RhAl(001)/KNbO3(001)/RhAl(001) capacitor (P4mm film, Rh-terminated electrodes) under short-circuit boundary conditions, 16 cation planes thick, ending in NbO2 below and KO above, CsCl-type RhAl strained to fit the film, abrupt single-domain model, polarized toward the top interface, reached by spontaneous reversal from the opposite polarity, planes counted from the interface that the polarization points away from / r2SCAN+rVV10 (remark: not checked against measurements; the electrode is strained by up to 5.6%) / mean cation Bader charge q_Bader in cation plane 1 2.61 e / mean cation Bader charge q_Bader in cation plane 2 0.84 e / mean cation Bader charge q_Bader in cation plane 3 2.84 e / mean cation Bader charge q_Bader in cation plane 4 0.83 e / mean cation Bader charge q_Bader in cation plane 5 2.85 e / mean cation Bader charge q_Bader in cation plane 6 0.83 e
a shorted capacitor of tetragonal (P42/nmc) Hf0.5Zr0.5O2 (100) between Ni(001) electrodes, 8 cation planes thick, ordered alloy, clamped to the polar phase's lattice, pseudocubic indices, fourfold axis in the plane along the polar phase's long axis, fcc Ni strained to fit the film, abrupt single-domain model, planes counted from an interface, mean of both sides / r2SCAN+rVV10 (remark: not checked against measurements) / mean cation Bader charge q_Bader in cation plane 1 2.49 e / mean cation Bader charge q_Bader in cation plane 2 2.67 e / mean cation Bader charge q_Bader in cation plane 3 2.67 e / mean cation Bader charge q_Bader in cation plane 4 2.68 e
a shorted capacitor of polar (Pca21) HfO2 (001) between Pt(110) electrodes, 8 cation planes thick, fcc Pt strained to fit the film, abrupt single-domain model, polarization counted from cubic fluorite, polarized from bottom to top, with one O moved from the film's outermost layer into the electrode at the top interface, one per 79 Å², neutral cell, planes counted from the interface that the polarization points away from / r2SCAN+rVV10 (remark: not checked against measurements; the electrode is strained by up to 6.2%; an electrode reconstructed; the defect may be spread over several sites) / mean cation Bader charge q_Bader in cation plane 1 2.60 e / mean cation Bader charge q_Bader in cation plane 2 2.65 e / mean cation Bader charge q_Bader in cation plane 3 2.65 e / mean cation Bader charge q_Bader in cation plane 4 2.65 e / mean cation Bader charge q_Bader in cation plane 5 2.66 e / mean cation Bader charge q_Bader in cation plane 6 2.66 e
TiN/Al0.67Sc0.33N/TiN stack in short circuit ((0001)-oriented wurtzite film, Ti-terminated (111) electrodes), 8 cation planes thick, ordered alloy with zigzag chains of the rarer cation, rock-salt TiN strained to fit the film, abrupt single-domain model, with Mo in place of the metal of the electrode's first plane at its top interface, polarized away from the top interface, planes counted from the interface that the polarization points away from / r2SCAN+rVV10 (remark: not checked against measurements; the electrode is strained by up to 5.6%; an electrode reconstructed) / mean cation Bader charge q_Bader in cation plane 1 2.17 e / mean cation Bader charge q_Bader in cation plane 2 2.23 e / mean cation Bader charge q_Bader in cation plane 3 2.23 e / mean cation Bader charge q_Bader in cation plane 4 2.23 e / mean cation Bader charge q_Bader in cation plane 5 2.23 e / mean cation Bader charge q_Bader in cation plane 6 2.23 e